Computed values

According to r²SCAN, NiCu₄Sn (space group Pmmn) has an average net Bader charge per Ni atom of -0.15 e, an average net Bader charge per Cu atom of -0.05 e and an average net Bader charge per Sn atom of 0.33 e.

According to HSE, La3Ce2ThP6 (space group C2/m) has a computed energy band gap of 0.00 eV.

According to r2SCAN+rVV10, K₂Po₅ (space group C2/m) has a computed E_g (with SOC) of 0.00 eV.

According to r²SCAN, Cs₂BiPaO₆ (space group Fm3̄m) has a heat of formation of -2.25 eV atom⁻¹.

At the HSE level, Ba2ThHfO6 (space group I4/m) shows a computed smallest direct band-gap energy E_g,dir of 5.98 eV, a computed E_g (with SOC) of 5.41 eV and a computed smallest direct gap including spin–orbit coupling (SOC) of 5.72 eV.

At the r²SCAN level, Sr₂PdAuGa₄ (space group Amm2) shows a heat of formation of -0.62 eV atom⁻¹.

According to r²SCAN, Ni₃Pd₅ (space group P4/mmm) has an ε″ (interband, 0.5 eV) of 75, an ε″ (interband, 0.75 eV) of 41, an ε″ (interband, 1 eV) of 37, an ε″ (interband, 1.25 eV) of 30, an ε″ (interband, 1.5 eV) of 28 and an ε″ (interband, 2 eV) of 17.

According to r²SCAN, BaSrAl₄O₈ (space group Imm2) has an average Bader volume of Ba of 25.4 Å³, an average Bader volume of Sr of 16.5 Å³, an average Bader volume of Al of 3.5 Å³ and an average Bader volume of O of 17.2 Å³.

At the r2SCAN+U level, RbLiUCl6 (space group P-31c) shows a heat of formation of -2.15 eV atom⁻¹.

At the r²SCAN level, K2PaTeO6 (space group P4mm) shows a minimum Te–O interatomic distance of 1.92 Å, a minimum Pa–O interatomic distance of 2.15 Å and a minimum K–O interatomic distance of 2.98 Å.

According to r2SCAN+rVV10, K₃In₄Br₈ (space group C2/m) has a net spin moment of 0.00 μB/atom.

At the r²SCAN level, YCuPb (space group P63mc) shows an incompressibility of 77 GPa.

At the r2SCAN+U level, Mn2OF3 (space group Pnma) shows a number of 3d electrons per manganese atom in filled states of 5.0, a Mn 3d-band center vs. VBM (occupied states) of -3.05 eV, a number of 2p electrons per oxygen atom in filled states of 5.1, an O 2p-band center vs. VBM (occupied states) of -3.25 eV, a number of 2p electrons per fluorine atom in filled states of 5.7 and a F 2p-band center vs. VBM (occupied states) of -4.96 eV.

At the r2SCAN + spin-orbit coupling level, BaBiAtO₆ (space group P312) shows a magnitude of the valence-band spin splitting of 5 meV and a magnitude of the conduction-band spin splitting of 0.00 meV.

According to r²SCAN, VRh₂ (space group Pnma) has a L* value of 84, a color coordinate a* of 0.00, a b* value of -2 and a chroma in the CIE L*a*b* colour space of 2.

At the r2SCAN+rVV10 level, CsCuUSe₃ (space group Cmcm) shows a number of 5p electrons per cesium atom in filled states of 6.0, a Cs 5p-band center vs. VBM (occupied states) of -8.75 eV, a number of 3d electrons per copper atom in filled states of 9.7, a Cu 3d-band center vs. VBM (occupied states) of -2.28 eV, a number of 6d electrons per uranium atom in filled states of 2.4 and a number of 5f electrons per uranium atom in filled states of 2.9.

According to r2SCAN+rVV10, Ag₂WS₄ (space group I4̄2m) has a V_zz(Ag) of -5.18 ×10²¹ V/m², a quadrupole asymmetry parameter for silver of 0.12, a V_zz(W) of -9.61 ×10²¹ V/m², a quadrupole asymmetry parameter for tungsten of 0.00, a V_zz(S) of -3.47 ×10²¹ V/m² and a quadrupole asymmetry parameter for sulfur of 0.71.

At the r²SCAN level, Mg5GaSn4 (space group P4/mmm) shows a L* value of 89, a color coordinate a* of 2, a b* value of -1 and a chroma in the CIE L*a*b* colour space of 2.

According to r²SCAN, Ba₂CeO₄ (space group I4/mmm) has an n-type DOS effective mass of 45 m0, an effective DOS N_c (T = 300 K) of 7.5e+21 per cm³, an energy separation to the next conduction band of 0.14 eV, an effective hole mass of 6.4 m0, a hole DOS effective mass of 15 m0 and an effective density of states in the valence band at 300 K of 1.5e+21 per cm³.

According to r²SCAN, Pt2Au2Zn3 (space group C2/m) has an average Bader volume of Pt of 19.9 Å³, an average Bader volume of Au of 19.6 Å³ and an average Bader volume of Zn of 11.2 Å³.

According to r²SCAN, NaLi₃GeO₄ (space group I4₁/a) has a heat of formation of -2.08 eV atom⁻¹.

According to r²SCAN, Ca₂RhRuO₆ (space group P2₁/c) has a stiffness coefficient c44 of 87.6 GPa, a stiffness coefficient c55 of 64.0 GPa, a stiffness coefficient c66 of 113 GPa, a stiffness coefficient c15 of -2.0 GPa, a stiffness coefficient c25 of -6.2 GPa and a stiffness coefficient c35 of 15.0 GPa.

At the r²SCAN level, Nb₂BAs (space group P6₃/mmc) shows a resistivity–mean free path product along the worst axis of 28.7 ×10⁻¹⁶ Ω m².

According to r²SCAN, Ti₂NiPt (space group P4/mmm) has a volume per atom of 14.3 Å^3/atom.

At the r²SCAN level, Ag3Ga (space group Imm2) shows an ε″ (interband, 0.5 eV) of 65, an ε″ (interband, 0.75 eV) of 35, an ε″ (interband, 1 eV) of 31, an ε″ (interband, 1.25 eV) of 24, an ε″ (interband, 1.5 eV) of 22 and an ε″ (interband, 2 eV) of 16.

At the r²SCAN level, Ti₄Nb₄Rh (space group I4/mmm) shows an electronic density of states at the Fermi level N(E_F) of 1.47 per eV per atom.

According to r²SCAN, NbVC₂ (space group R3̄m) has a computed energy band gap of 0.00 eV.

At the r2SCAN+U level, BaFeF₄ (space group Cmc2₁) shows a heat of formation of -3.38 eV atom⁻¹.

According to r²SCAN, the 57Fe Mössbauer resonance in Fe₅AlSi₄ (space group P4/mmm) has an average isomer shift relative to α-Fe of 0.19 mm/s.

At the r2SCAN+rVV10 level, ZnAu₂GeTe₄ (space group I4̄2m) shows a heat of formation of -0.09 eV atom⁻¹.

According to r²SCAN, CsSO₃F (space group P2₁/c) has a computed smallest direct band-gap energy E_g,dir of 6.28 eV.

At the r2SCAN+rVV10 level, Na₄Ce₃PaTe₈ (space group R3̄m) shows an abs(m_spin) on Ce (SOC) of 1.10 Bohr magnetons, an abs(m_spin) on Pa (SOC) of 1.31 Bohr magnetons and a net spin magnetic moment including spin–orbit interaction of 4.88 μB per formula unit.